Calculated properties

1. NaMgAs (P6̄m2): PBEsol density of states within about 0.2 eV of the Fermi level 0.062 states/eV per atom
2. Sn₇Si (R3m), +1.5% biaxial strain in (112̄0), no Poisson relaxation: HSEsol density of states within about 0.2 eV of the Fermi level 0.030 states/eV per atom, energy relative to the unstrained cell 5.444 meV/atom, mean in-plane stress, positive in tension 1.752 GPa
3. Zr₄RuCu (Cmmm), (100)-plane biaxial strain: +1%: MS0 density of states within about 0.2 eV of the Fermi level 0.618 states/eV per atom, energy relative to the unstrained cell 2.003 meV/atom, mean in-plane stress, positive in tension 1.987 GPa
4. TiNb5 (Cmmm): PBEsol density of states within about 0.2 eV of the Fermi level 1.549 states/eV per atom, shear modulus (Hill average) 31.95 GPa, Young's modulus (Hill average) 90.14 GPa, Poisson's ratio (Hill average) 0.411, longitudinal speed of sound in a polycrystal 5.073 km/s, transverse speed of sound in a polycrystal 1.975 km/s
5. WZnAl2 (I-4m2), +2% biaxial strain in the (001) plane: r2SCAN+rVV10 density of states within about 0.2 eV of the Fermi level 0.125 states/eV per atom, energy relative to the unstrained cell 12.97 meV/atom, mean in-plane stress, positive in tension 6.921 GPa
6. Hf3NbN4 (Pmm2): HSE06 density of states within about 0.2 eV of the Fermi level 0.455 states/eV per atom
7. Zr₂CoSi₂ (C2/m), under uniaxial strain of +1.6% in the [010] direction: r2SCAN density of states within about 0.2 eV of the Fermi level 0.664 states/eV per atom, energy relative to the unstrained cell 2.354 meV/atom, uniaxial stress, positive in tension 3.058 GPa
8. Hf2NbSe2Te4 (P3m1), +0.5% uniaxial strain along [11-20]: rVV10 density of states within about 0.2 eV of the Fermi level 0.429 states/eV per atom, energy relative to the unstrained cell 0.179 meV/atom, uniaxial stress, positive in tension 0.362 GPa